Simulation summary

amorphous InGaZnO4 with a low mass density of 4.75 g cm⁻³, Ga atom (bonded to 4 O at 1.81 to 1.94 Å) (the higher in coupling of 2 such), undefected host, quenched structure no. 1 by LAK on r²SCAN geometries (remark: such values missed their lab check; a learned potential made the glass) → C_Q(⁷¹Ga) 24.8 MHz